Calculated properties

Task: estimate the PBEsol result for scandium aluminate (ScAlO3) (#15) (remark: doubtful: it includes the strain energy of another functional's geometry).
Answer: energy difference ΔE with respect to the R-3c phase -0.10 meV/atom

Task: estimate the PBE result for LN (LiNbO3) (#12).
Answer: energy difference ΔE with respect to the R-3c phase 7.54 meV/atom

Task: estimate the PBEsol result for orthorhombic yttrium orthoaluminate.
Answer: energy difference ΔE with respect to the R-3c phase -33.58 meV/atom

Q: What does LDA give for ilmenite NaBiO3 (R-3)?
A: The energy difference ΔE with respect to the R-3c phase is -66.11 meV/atom.

Task: estimate the MACE-MPA-0 (machine-learned potential) result for lanthanum orthoferrite (LaFeO3) (#221).
Answer: energy difference ΔE with respect to the R-3c phase 90.30 meV/atom

Q: What does MACE-MPA-0 (machine-learned potential) give for Sc2O3 (P-3m1)?
A: The energy difference ΔE with respect to the R-3c phase is 89.11 meV/atom.

Task: estimate the LDA result for Zr3O (#155) (remark: doubtful: it includes the strain energy of another functional's geometry).
Answer: energy difference ΔE with respect to the R-3c phase -0.29 meV/atom

Q: What does MACE-MPA-0 (machine-learned potential) give for aluminium chloride (AlCl3) (#221)?
A: The energy difference ΔE with respect to the R-3c phase is 93.95 meV/atom.

Task: estimate the PBE+D3 result for cubic LaAlO3 (Pm-3m).
Answer: energy difference ΔE with respect to the R-3c phase 5.04 meV/atom

Q: What does PBE give for hexagonal yttria (#164)?
A: The energy difference ΔE with respect to the R-3c phase is 19.74 meV/atom.

Task: estimate the PBEsol result for lanthanum gallate (LaGaO3) (#140).
Answer: energy difference ΔE with respect to the R-3c phase 5.72 meV/atom